Calculated properties

Task: estimate the the relaxation of a second structure type (r2SCAN) result for antifluorite K2O (Fm-3m, #225).
Answer: DFT-calculated bandgap E_g of the rutile-type polymorph 0.98 eV